{"formula": "isolated slab with 8 metal-atom layers built from bulk antipolar Pbca Hf₀.₅Zr₀.₅O₂ in the (011) orientation", "case": "indices in the a, b, c = 10.0, 5.2, 5.1 Å setting, Hf/Zr alternating plane by plane, after adsorption of 6 H₂O per side per 73 Å² cell", "xc": "r²SCAN+rVV10", "remark": "not checked against measurements; some molecules are loosely bound and turn easily; sensitive to the arrangement of H", "average Bader charge on the cations of cation plane 7, counting from the surface of higher vacuum energy [e]": 2.67, "average Bader charge on the cations of cation plane 8, counting from the surface of higher vacuum energy [e]": 2.68}